First-principles data

Task: estimate the DFT-r2SCAN result for orthorhombic strontium hydride.
Answer: ρ 3.34 g/cm3, energy above the convex hull of competing phases -573 meV atom⁻¹ and cohesive energy 2.82 eV per atom
Experimentally, it has a density of 3.26 g/cm³ (orthorhombic) and a cohesive energy of 2.69 eV per atom.